formula; symmetry; system; method; remark; me* [mₑ]; experimental value
Br1 Cl1 H4 Hg2 N2; Pmm2; biaxially strained by +1.2% in the (001) plane; DFT (r2SCAN); -; 0.50; -
Ba2Si3O8; P21; +1.5% biaxial strain in the (001) plane; TASK; -; 0.51; -
Be2 S7 Zn5; R3m; biaxially strained by +2% in the (0001) plane; DFT-PBEsol; -; 0.23; -
Li3 Nb1 O4; I4̄2m; -; MS1; -; 2.85; -
stannite-type CuMn₂InSe₄; I4̄2m; [110] axis strained uniaxially by +1%; hybrid DFT (HSE06); -; 0.20; -
Sr4N2FCl; R-3m; -; DFT (r2SCAN); -; 0.39; -
Cl1 Ge1 H3; Cmc2₁; 1 GPa; HSE06+D3; -; 0.53; -
Ge2 Sb1 Sc1 Te5; P3m1; 3 GPa; hybrid DFT (HSE06); -; 0.19; -
LiLu2OsO6; P21/c; on the lattice of LiLa2OsO6; DFT-PBEsol; doubtful: the gap is so narrow that the bands may be inverted; 1.99; -
Ca1 I4 Sn1; C2/m; -; r²SCAN+rVV10; -; 0.41; -
Hf1 S4 Ti1; P3̄m1; -; TASK; -; 1.12; -
Ag1 Cs1 F6 Pt1; P312; -; DFT (r2SCAN); doubtful; 3.61; -
Sr2Ca2SiGe; Imma; +1.5% biaxial strain in the (001) plane; MVS; -; 0.40; -
Mg2YPO6; R3; -; rSCAN; -; 1.26; -
N1 O2 Y1 Zr1; I2₁2₁2₁; -; hybrid DFT (HSE06); -; 0.55; -
wolframite-type MgWO4; P2/c; +1% biaxial strain in the (001) plane; DFT (r2SCAN); -; 2.14; -
Te1 Zn1; P6₄22; biaxially strained by -3% in the (101̄0) plane; AM05; -; 0.05; unstrained Te1 Zn1 (F-43m): electron mass 0.12 m_e (weighted average over directions)
Al4 Sb2 Se1 Sn1; I4̄2m; -; SCAN; doubtful; 0.18; -
chalcopyrite CuBSe₂; -; -; SCAN; -; 0.42; -
Li7TaO6; R3; +4.5% shear strain between [11-20] and [1-100]; LMBJ; doubtful; 5.57; -
Cl6 Mg1 Na1 Sb1; P312; -; DFT (r2SCAN); -; 1.15; -
BeHg3S4; I-42m; -; DFT-PBEsol; -; 0.07; -
C₈H₇BrO₂; P1̄; 8 GPa; r²SCAN+D4; -; 3.27; -
Ca1 N1 O2 Ta1; I4/mcm; -; DFT (LDA); -; 0.33; -